First-principles data

compound & space group & case & theory & remark & surface energy γ [J m-2] \\
\hline
Rb2AgBiCl6 (100) & I4/m & 3.7 Å thick & DFT (LDA) & doubtful: it includes the strain energy of another functional's geometry & 0.33 \\
CaBi & P4/mmm & (110) surface, 13.1 Å film & DFT (LDA) & doubtful: it includes the strain energy of another functional's geometry & 0.60 \\
VRhSb (110) & F-43m & 8.5 Å thick & DFT (LDA) & doubtful: it includes the strain energy of another functional's geometry & 1.59 \\
MgPdF6 (10-10) & R-3 & 4.3 Å thick & hybrid DFT (HSE06) & doubtful: it includes the strain energy of another functional's geometry & 0.77 \\
chalcopyrite MgSnSb2 (110) & - & 9.2 Å thick & vdW-DF3-opt1 & doubtful: it includes the strain energy of another functional's geometry & 0.57 \\
Zr3Ti3SiAs2 & P-62m & (10-10) surface, 6.0 Å film & r2SCAN+SOC & doubtful: it includes the strain energy of another functional's geometry & 1.96 \\
InAl5As6 & C2 & (100) surface, 6.1 Å film & DFT (PBEsol) & - & 0.83 \\
CaBe2N2 (100) & I4/mcm & 11.1 Å thick & hybrid DFT (HSE06) & - & 2.55 \\
CoCu5Al4 (010) & C2/m & 4.0 Å thick & DFT (r2SCAN) & - & 1.50 \\
SrLaTeSe & R3m & (11-20) surface, 4.4 Å film & DFT (PBEsol) & - & 0.73 \\
TiTaMo3 (010) & Fmm2 & 4.5 Å thick & EAM (force field) & - & 1.99 \\
ScHfIr2 (100) & I4/mmm & 6.6 Å thick & r2SCAN+D3(BJ) & doubtful: it includes the strain energy of another functional's geometry & 2.37 \\